Calculated properties

- bare amorphous HfO2, ligand transfer O* + NbF5 → O-NbF4* + F*, which hands F to a top Hf atom (originally bonded to 5 O), 1.19 nm² cell: r2SCAN+rVV10 (remark: one patch of a glass that a learned potential made) interatomic F-Hf distance in the activated complex (bond made by the reaction) 2.01 angstrom, interatomic Nb-O distance in the activated complex (bond made by the reaction) 1.89 angstrom, interatomic Nb-F distance in the activated complex (bond cleaved by the reaction) 2.46 angstrom, lower bound on the imaginary-mode wavenumber of the transition state 40 1/cm